First-principles data

aqueous [Cu(C2H2N3)(H2O)5]⁺, octahedral, doublet, ligand bound by 1 ring N; ligand, in any protonation state: 1,2,4-triazole | B3LYP-D4/C-PCM with no outer waters | distance from the most positive H to its bonded O atom: 0.972 Å | zero-point vibrational energy (ZPVE): 448.7 kJ/mol | CN_Cu: 6
C2H4O2 in aqueous solution, singlet, protonated at carboxyl O; ligand, in any protonation state: acetate | B3LYP-D4/C-PCM with no outer waters | distance from the most positive H to its bonded O atom: 0.976 Å | zero-point vibrational energy (ZPVE): 159.4 kJ/mol
aqueous [Cu(CHO2)(H2O)2], distorted T-shaped, singlet, ligand bound by 1 carboxyl O; ligand, in any protonation state: formate | B3LYP-D4/C-PCM with no outer waters | distance from the most positive H to its bonded O atom: 0.971 Å | zero-point vibrational energy (ZPVE): 188.2 kJ/mol | CN_Cu: 3
monoanion [MoOCl(OH)3(H2O)]⁻ in water solution, distorted octahedral, doublet | B3LYP-D4/C-PCM with no outer waters | distance from the most positive H to its bonded O atom: 0.970 Å | zero-point vibrational energy (ZPVE): 175.9 kJ/mol | CN_Mo: 6